According to LDA on r2SCAN+rVV10 geometries, a free-standing (110) film of 6 cation layers cut from tetragonal (P42/nmc) HfO2 (indexed on a 3.6 × 3.6 × 5.2 Å cell, with 1 × (O replaced by NH) on each face per 26 Å² cell) (remark: not checked against measurements; the film left that phase as it relaxed, and what it became depends on the search) has an excess energy per surface area (mean of both faces, relative to the crystal and free NH3 and H2O at 0 K) of 2.140 J/m².

At the r2SCAN on r2SCAN+rVV10 geometries level, a vacuum-separated ZrO2 (001) slab containing 6 cation planes and constructed from the tetragonal structure (space group P42/nmc) (indexed on a 3.6 × 3.6 × 5.2 Å cell, in-plane lattice relaxed, with areas as cut, bare) (remark: not checked against measurements; the film left that phase as it relaxed, and what it became depends on the search) shows an excess energy per surface area (mean of both faces, relative to the crystal) of 0.862 J/m² and an energy relative to the bulk monoclinic (P21/c) phase of 311.5 meV per cation.

According to r2SCAN+rVV10, a polar o-phase (Pca21) Hf0.5Zr0.5O2 (101) film with 8 layers of metal ions and vacuum on both sides (polar axis c, Hf and Zr in alternate planes, with 1 NH3 taken up on each face per 37 Å² cell) (remark: not checked against measurements; includes the effect of the field from its faces' net charge; it may have no barrier to the lower form; only metastable) has an excess energy per surface area (mean of both faces, relative to the crystal and free NH3 at 0 K) of 1.444 J/m², an energy relative to the bulk monoclinic (P21/c) phase and free NH3 at 0 K of 453.3 meV per cation and an energy above the lowest structure found for this film of 25 meV per cation.